ωB97X-D3(BJ) gives gaseous SiBr(NMe2)3⁻ (doublet, anion of: bromotris(dimethylamino)silane) (remark: the ion is at best metastable) a largest N-Si-N angle of 107 degrees.